Calculated properties

With r²SCAN+rVV10, we obtain for Sc$_{3}$BiSe$_{4}$Te$_{2}$ (space group Cm) a volume per atom of 27.3 Å3/atom.